[r²SCAN molecular dynamics] amorphous HfO2 with 6.7 OH per nm², one impact of a neutral 25 eV Ar atom, incident along the normal, on a line that passes 1.81 Å from H 0.8 Å below the top and 1.95 Å from O 1.2 Å below the top, slab at 0 K, depths below the host's highest atom, negative above it (remark: one trajectory, not a mean; a learned potential made the glass): distance from the projectile to its nearest atom (at 176.4 fs) = 3.12 Å
[r²SCAN molecular dynamics] α-quartz (SiO2) (0001) with 9.7 geminal silanols per nm² and 2.8 per nm² of added HF, one impact of a neutral 25 eV Ar atom, incident along the normal, on a line that passes 1.49 Å from H 2.4 Å above the top and 1.65 Å from O 1.6 Å above the top, slab at 0 K, depths below the host's highest atom, negative above it (remark: one trajectory, not a mean): distance from the projectile to its nearest atom (at 38.4 fs) = 1.71 Å, distance from the projectile to its nearest atom (at 39.9 fs) = 1.72 Å, distance from the projectile to its nearest atom (at 81.2 fs) = 2.30 Å, distance from the projectile to its nearest atom (at 158.7 fs) = 2.66 Å, distance from the projectile to its nearest atom (at 250.9 fs) = 2.83 Å, distance from the projectile to its nearest atom (at 304.8 fs) = 3.48 Å
[r²SCAN molecular dynamics] substrate-free single-layer h-BN, one impact of a neutral 5 eV F atom, θ = 0°, impact parameters 0.71 Å to the topmost B and 0.73 Å to the topmost N, T = 0 K, depth z positive into the slab from the highest host atom, z < 0 above it (remark: one trajectory, not a mean): distance from the projectile to its nearest atom (at 1.2 fs) = 3.04 Å, distance from the projectile to its nearest atom (at 9.6 fs) = 2.42 Å, distance from the projectile to its nearest atom (at 17.8 fs) = 1.80 Å, distance from the projectile to its nearest atom (at 27.7 fs) = 1.23 Å, distance from the projectile to its nearest atom (at 33.8 fs) = 1.36 Å, distance from the projectile to its nearest atom (at 74.4 fs) = 1.50 Å
[r²SCAN molecular dynamics] Mo(110)-(2×1)-O, 0.5 ML O in threefold hollow sites, one impact of a neutral 25 eV Ar atom, perpendicular impact 0.1 Å from the topmost atom (O), trajectory 0.10 Å from O at +1.1 Å relative to the top and 1.65 Å from Mo at the top, substrate T = 0 K, depth referenced to the highest host atom, negative values above it (remark: one trajectory, not a mean): distance from the projectile to its nearest atom (at 1.2 fs) = 3.32 Å, distance from the projectile to its nearest atom (at 7.1 fs) = 2.67 Å, distance from the projectile to its nearest atom (at 13.1 fs) = 2.05 Å, distance from the projectile to its nearest atom (at 19.6 fs) = 1.58 Å, distance from the projectile to its nearest atom (at 24.6 fs) = 1.56 Å, distance from the projectile to its nearest atom (at 32.8 fs) = 2.19 Å